Computed values

Within r2SCAN+rVV10, an O atom (bonded to N) of intact adsorbed Co(CO)3(NO) on Ir(111) (clean surface) (surface concentration Γ = 0.98 nm⁻²) (remark: at best metastable, as a reacted form is lower) is found to have a bond distance R(O–N) of 1.14 angstrom and a height above the topmost non-hydrogen atom of the adsorbate-free surface of 5.0 angstrom.